formula, space group, theory, remark, energy of mixing from Sc2InN3 and Sc2AlN3 in the C2/m structure [meV/atom]
Sc4AlInN6, Cm, B3LYP, doubtful: it includes the strain energy of another functional's geometry, 1.281